With RPBE//rev-vdW-DF2, we obtain for dissociation of adsorbed CH3N into CH3* and N* on Si-terminated NiSi2(111) an activation barrier from the adsorbed reactant of 1.98 eV.